Computed values

Sn4S3Se2Te3 in Pm, -1.2% uniaxial strain along [010]; optB86b-vdW (remark: doubtful: it includes the strain energy of another functional's geometry); strain energy 1.389 meV atom⁻¹
Cu3GaN in Pm-3m, No. 221; PET-OMAD-S (machine-learned potential); bulk modulus B 129 GPa
half-Heusler HfNiSi; PET-OMat-S (machine-learned potential); formation energy from the elements -0.81 eV atom⁻¹
Pd6GeSi2 in P-62m, No. 189, +0.5% uniaxial strain along [11-20]; GGA-PBEsol; mean atomic volume 14.2 Å³/atom
SiC in P3m1; GGA-PBE; electronic density of states near the Fermi level (within about 0.4 eV) 0.249 states/eV per atom
ScZrPd4 in F-43m, No. 216; PET-OMat-S (machine-learned potential) (remark: without LO-TO splitting); maximum zone-center phonon frequency (no LO-TO splitting) 305 cm^-1
TiVN2 in Pmm2, No. 25; SCAN; electronic density of states near the Fermi level (within about 0.2 eV) 0.755 states/eV per atom; average v_F 2.188 10⁵ m/s
Mo3WS8 in Imm2, No. 44, +1% uniaxial strain along [100]; PBE+D3(BJ); a-axis lattice constant 3.181 Å; lattice constant b 24.13 Å; cell parameter along the c axis 5.444 Å; ρ_calc 5.786 g/cm3; mean nearest-neighbour distance 2.398 Å; min. W–1NN distance 2.396 Å